gaseous MgH(NiPr2), name: (diisopropylamido)hydridomagnesium / ωB97M-V//ωB97X-D3(BJ) (remark: the ion is at best metastable) / Mg 3s weight in the excess-electron MO of the relaxed anion 41 % / H 1s weight in the excess-electron MO of the relaxed anion 14 % / share of the attached electron's orbital in the relaxed anion not accounted for by the isolated atoms' occupied shells 38 % / rms radius of the added electron's orbital at the anion equilibrium geometry 2.7 Å